At the r²SCAN level, hexagonal Mg3Pt3Al2 (space group P6_3/mcm) shows a bulk modulus of 119 GPa.